DFT results

[DFT (r2SCAN)] tetragonal HfTaCu2Ge4 [P4mm, tetragonal]: DOS(E_F) (with SOC) = 0.17 per eV per atom
[DFT (r2SCAN)] orthorhombic Y3Pt5 [Cmcm, orthorhombic]: DOS(E_F) (with SOC) = 0.38 per eV per atom, cohesive energy E_c including the spin-orbit interaction = 5.94 eV per atom
[DFT (r2SCAN)] tetragonal Mg2Ir3PtSn4 [P-4m2, tetragonal]: DOS(E_F) (with SOC) = 0.42 per eV per atom
[DFT (r2SCAN)] monoclinic Sc6Sb2Te3Se [C2/m, monoclinic]: DOS(E_F) (with SOC) = 0.48 per eV per atom
[DFT (r2SCAN)] tetragonal LaIrCN [P4/nmm, tetragonal]: DOS(E_F) (with SOC) = 0.26 per eV per atom, cohesive energy E_c including the spin-orbit interaction = 6.26 eV per atom
[DFT (r2SCAN)] tetragonal NiCuAu6 [I4/mmm, tetragonal]: DOS(E_F) (with SOC) = 0.41 per eV per atom
[DFT (r2SCAN)] Fe3IrP2 [Pmc21]: DOS(E_F) (with SOC) = 0.22 per eV per atom, cohesive energy E_c including the spin-orbit interaction = 4.79 eV per atom
[DFT (r2SCAN)] monoclinic CaAu11Al [C2/m, monoclinic]: DOS(E_F) (with SOC) = 0.28 per eV per atom
[DFT (r2SCAN)] tetragonal Zr2CoIr2CuAl2 [P-4m2, tetragonal]: DOS(E_F) (with SOC) = 0.48 per eV per atom, cohesive energy E_c including the spin-orbit interaction = 5.71 eV per atom
[r2SCAN+rVV10] Na2PuZr2Te6 [C2/m]: DOS(E_F) (with SOC) = 0.47 per eV per atom
[DFT (r2SCAN)] tetragonal Ba2Pd4Ga3Sn [P-4m2, tetragonal]: DOS(E_F) (with SOC) = 0.50 per eV per atom
[DFT (r2SCAN)] VPt4Zn3 [P4/mmm]: DOS(E_F) (with SOC) = 0.36 per eV per atom, cohesive energy E_c including the spin-orbit interaction = 4.31 eV per atom
[DFT (r2SCAN)] orthorhombic Ti6WRu5 [Immm, orthorhombic]: DOS(E_F) (with SOC) = 0.48 per eV per atom, cohesive energy E_c including the spin-orbit interaction = 6.17 eV per atom
[DFT (r2SCAN)] tetragonal La5Cu2Au3Al15 [I4mm, tetragonal]: DOS(E_F) (with SOC) = 0.25 per eV per atom
[DFT (r2SCAN)] VWN [P4/nmm]: DOS(E_F) (with SOC) = 0.43 per eV per atom, cohesive energy E_c including the spin-orbit interaction = 6.38 eV per atom
[r2SCAN+rVV10] monoclinic Tl3NpGe2Se6 [C2/m, monoclinic]: DOS(E_F) (with SOC) = 0.44 per eV per atom